amorphous carbon-doped silicon oxide (SiCOH) with a methyl/Si molar ratio of one third (represented by Si30C10O55H30), reaction Si-O + HCl → Si-Cl + H-O of one molecule with one Si-O bond, scission of a representative 1.62 Å bond, with 4 O around the attacked silicon and 2 Si subtending 137° at the leaving oxygen; PBE0-D3(BJ) on r2SCAN+rVV10 geometries (remark: the same calculation in r2SCAN+rVV10 missed its lab check on reaction energies; the glass is a bond-switching model); E(product) − E(empty glass) − E(free molecule): 1.10 eV